Simulation summary

Task: estimate the r²SCAN+rVV10 result for CdI2-type hafnium disulfide (+1.5% biaxial strain in the (0001) plane, other dimensions held).
Answer: calculated band gap 1.45 eV
In the lab, unstrained HfS2 (P-3m1) shows a band gap of 1.96 eV (indirect).

Task: estimate the HSE03 result for AlB (aluminum boride) in R-3m.
Answer: calculated band gap 0.00 eV

Q: What does PBE0+SOC give for CdSnGeZnO$_{4}$ in Pm (+3% shear strain between [010] and [001]) (remark: doubtful: the step to a band edge, which was taken from another method's bands, may not hold here)?
A: The calculated band gap is 2.39 eV.

Task: estimate the HSE06 result for GeSiC in Imm2 (remark: doubtful).
Answer: calculated band gap 0.35 eV

Task: estimate the HSE12s result for ZrPtGeSi in Pmn21.
Answer: calculated band gap 0.00 eV

Task: estimate the LDA result for intermetallic Lu$_{2}$AgSn in Fm-3m.
Answer: calculated band gap 0.00 eV

Q: What does HSE06 give for SrLa in P4/nmm (on the lattice of CaLa)?
A: The calculated band gap is 0.00 eV.

Task: estimate the LDA result for intermetallic Ta$_{3}$NbRh$_{4}$ in I4/mmm.
Answer: calculated band gap 0.00 eV

Task: estimate the HSE06 result for In$_{2}$Sc$_{3}$N$_{5}$ (indium scandium nitride) in C2/m.
Answer: calculated band gap 2.30 eV

Q: What does HISS+SOC give for intermetallic Mg$_{3}$Y$_{2}$Sc in P4/mmm?
A: The calculated band gap is 0.00 eV.

Q: What does rVV10 give for Sn2Bi2STe4 in R3m (on the lattice of Ge2Bi2STe4) (remark: doubtful: so small a gap may close between the k-points)?
A: The calculated band gap is 0.04 eV.

Q: What does HSE06 give for intermetallic Cd$_{4}$Pt$_{2}$InAl in P-6m2 (on the lattice of Mg4Pt2InAl)?
A: The calculated band gap is 0.00 eV.

Task: estimate the HISS+SOC result for KNaTl2I4 in P2/m.
Answer: calculated band gap 3.40 eV

Q: What does WC give for intermetallic IrCu$_{2}$Al$_{3}$ in Cmmm?
A: The calculated band gap is 0.00 eV.

Task: estimate the r²SCAN result for TiAsH in F-43m.
Answer: calculated band gap 0.00 eV

Task: estimate the HSE06 result for Cs$_{3}$RbPd$_{2}$Te$_{4}$ (cesium rubidium palladium telluride) in C2 (at 2 GPa).
Answer: calculated band gap 1.24 eV

Q: What does HISS give for Sc$_{2}$GeS in P6$_{3}$/mmc?
A: The calculated band gap is 0.00 eV.

Q: What does LDA give for LiLaAg2P2 in P-3m1?
A: The calculated band gap is 0.18 eV.

Task: estimate the PBEsol result for Zr3Mo3C4 in C2.
Answer: calculated band gap 0.00 eV

Task: estimate the HSE06 result for Zr$_{2}$P$_{2}$S in I4/mmm.
Answer: calculated band gap 0.00 eV

Task: estimate the revTPSS result for Y2ZrAl6 in P6/mmm (on the lattice of Sc2ZrAl6).
Answer: calculated band gap 0.00 eV

Task: estimate the HSE06 result for MgCd$_{2}$Hg$_{2}$Te$_{5}$ (magnesium cadmium mercury telluride) in I-4m2.
Answer: calculated band gap 1.01 eV

Q: What does HISS give for intermetallic PtPdIn in C2/m (+1.8% shear strain between [010] and [001])?
A: The calculated band gap is 0.00 eV.

Q: What does LDA give for CsYHgBr$_{6}$ (cesium yttrium mercury bromide) in P312 (at 1 GPa)?
A: The calculated band gap is 1.83 eV.

Task: estimate the GAM result for intermetallic SrZrPt$_{2}$Zn$_{2}$ in P-3m1.
Answer: calculated band gap 0.00 eV

Q: What does SCAN+rVV10 give for La$_{3}$AsO$_{6}$ in R-3?
A: The calculated band gap is 2.95 eV.

Task: estimate the HSE06 result for La$_{2}$PdTe (lanthanum palladium telluride) in R-3m.
Answer: calculated band gap 0.00 eV

Task: estimate the PBEsol0 result for GeSiO$_{4}$ in Cmmm (+1.5% shear strain between [001] and [100]).
Answer: calculated band gap 5.95 eV

Task: estimate the HISS result for SrCa$_{2}$F$_{6}$ (strontium calcium fluoride) in P-31m (+1.6% biaxial strain in the (0001) plane, other dimensions held).
Answer: calculated band gap 9.77 eV

Q: What does HSE06 give for intermetallic CaY$_{3}$ in P4/mmm?
A: The calculated band gap is 0.00 eV.

Q: What does HSE06 give for MoCr7 in I4/mmm (+2% biaxial strain in the (001) plane)?
A: The calculated band gap is 0.00 eV.

Task: estimate the HSE06 result for intermetallic Zr$_{4}$AlSn in I422.
Answer: calculated band gap 0.00 eV